Rb$_{2}$TeSOF$_{4}$ [Cm, #8] by PBE0-1/3 → calculated E$_{g}$ 4.96 eV
In$_{2}$Sc$_{3}$P$_{5}$ [C2/m, #12] by r²SCAN+D3(BJ) → calculated E$_{g}$ 0.00 eV
SrNiSeO$_{6}$ [P312, #149], at 6 gigapascals by DFT-r2SCAN → calculated E$_{g}$ 1.71 eV
Ga$_{2}$AlBSb$_{4}$ [P3m1, #156], (0001) plane strained biaxially by +1% by DFT-r2SCAN → calculated E$_{g}$ 0.00 eV
CdGePAs [I2$_{1}$2$_{1}$2$_{1}$, #24] by DFT-PBEsol → calculated E$_{g}$ 0.25 eV
CsRbAgSb [Ama2, #40], under biaxial strain of +3% in the (001) plane, other dimensions fixed by TASK → calculated E$_{g}$ 2.25 eV
cristobalite-type aluminum orthophosphate [I-4, #82], (001) plane strained biaxially by -2% by DFT-HSE06 → calculated E$_{g}$ 7.64 eV; vs lab value: unstrained AlPO4 (phase not stated): optical gap 8.1 eV
Lu$_{3}$BiO$_{3}$ [C2/m, #12] by DFT-PBEsol → calculated E$_{g}$ 0.00 eV
In$_{3}$AlAs$_{4}$ [Pm, #6] by DFT-HSE06 → calculated E$_{g}$ 0.95 eV
Ti2MoTe6 [C2/m] by r²SCAN+rVV10 → calculated E$_{g}$ 0.00 eV
Ba2PbSnO6 [C2/m] by DFT-HSE06 → calculated E$_{g}$ 1.32 eV
GaAl5SbAs5 [P3m1], -4.5% biaxial strain in the (0001) plane, other dimensions held by DFT-PBEsol → calculated E$_{g}$ 0.00 eV